DFT results

hexagonal InS (space group P6$_{3}$/mmc) by PBEsol+D3(BJ) => hole conductivity effective mass (directional harmonic mean) 0.317 m_0
orthorhombic SnMgSe$_{2}$ (space group Pmmn) by HSE06 => spectral reflectance at 589 nm 38.04 %, index of refraction at 589 nm 4.094, index of refraction at 193 nm 1.745, optical extinction coefficient at a wavelength of 193 nm 1.791
anticotunnite Li$_{2}$O, ε_[001] = -0.75%, uniaxial by PBEsol+D3(BJ) (remark: doubtful: the differences between the cells may be largely numerical noise or rounding) => electron effective mass m* 0.76 m_0
tetragonal PtPd$_{3}$Fe$_{4}$ (space group I4/mmm), treated as non-magnetic by LDA => N(E) within ~0.4 eV of E$_{F}$ 2.109 states/eV per atom
tetragonal BaCrO$_{4}$ (space group I4$_{1}$/a), at a pressure of 10 GPa by r2SCAN => hole conductivity effective mass (directional harmonic mean) 1.945 m_0
Sn2Ge3Se2Te3 (space group Imm2), +3% uniaxial strain along [001], other dimensions held by PET-OMat-S (machine-learned potential) => strain energy per atom 2.762 meV/atom, σ (uniaxial, tension positive) 0.969 GPa
tetragonal TiRu$_{2}$Ni$_{3}$Al$_{4}$ (space group P4mm) by AM05 (remark: doubtful: it includes the strain energy of another functional's geometry) => formation energy from the elements -0.66 eV/atom
Mn2STe (space group I-42d) by r2SCAN (remark: not the ground state) => mean atomic volume 27.0 Å^3/atom